First-principles data

## native-oxide model for ruthenium consisting of a disordered RuO2 layer on Ru(0001) with 3.8 OH per square nanometre, reaction MoCl5 → MoCl4* + Cl* at a full inhibitor layer of (dimethylamino)trimethylsilane (bound by SiMe3(NMe2) + H* → SiC3H9* + C2H7N; 2.5 per nm²), less one molecule per cell,, 1.57 nm² cell
r2SCAN+rVV10 results
remark: one patch of a glass that a learned potential made
Mo–Cl distance between the reacting atoms in the transition state: 3.27 Å
Cl–Ru distance between the reacting atoms in the transition state: 2.28 Å

## bare TiSi2 (C54) (001), reaction MoCl5 → MoCl4* + Cl* at a full inhibitor layer of acetylacetone (enol) (bound by Hacac → C5H7O2* + H*; 2.6 per nm²), 1.57 nm² cell
r2SCAN+rVV10 results
remark: an unconfirmed saddle; the inhibitors move aside, over an unknown barrier; the slab has a lower form
Mo–Cl distance between the reacting atoms in the transition state: 3.05 Å
Mo–Si distance between the reacting atoms in the transition state: 2.53 Å
Cl–Ti distance between the reacting atoms in the transition state: 2.39 Å

## bare W(110), reaction MoCl5 → MoCl4* + Cl* at a full inhibitor layer of butanethiol (bound by BuSH → C4H9* + S* + ½ H2; 2.7 per nm²), less one molecule per cell,, 1.48 nm² cell
r2SCAN+rVV10 results
remark: an unconfirmed saddle
Mo–Cl distance between the reacting atoms in the transition state: 3.68 Å
Mo–W distance between the reacting atoms in the transition state: 2.84 Å
Cl–W distance between the reacting atoms in the transition state: 2.47 Å

## Pt(111) (clean surface), reaction MoO2Cl2 → MoO2Cl* + Cl* at a full inhibitor layer of (dimethylamino)trimethylsilane (bound by SiMe3(NMe2) → SiC5H14N* + ½ H2; 1.8 per nm²), less one molecule per cell,, 1.67 nm² cell
r2SCAN+rVV10 results
remark: an unconfirmed saddle
Mo–Cl distance between the reacting atoms in the transition state: 3.44 Å
Mo–Pt distance between the reacting atoms in the transition state: 2.51 Å
Cl–Pt distance between the reacting atoms in the transition state: 2.31 Å

## TiN (100), bare, reaction MoO2Cl2 → MoO2Cl* + Cl* at a full inhibitor layer of 1,2,4-triazole (bound by triazole → C2H2N3* + ½ H2; 5.6 per nm²), less one molecule per cell,, 1.78 nm² cell
r2SCAN+rVV10 results
remark: its electronic state is in doubt
Mo–Cl distance between the reacting atoms in the transition state: 2.66 Å
Cl–Ti distance between the reacting atoms in the transition state: 2.90 Å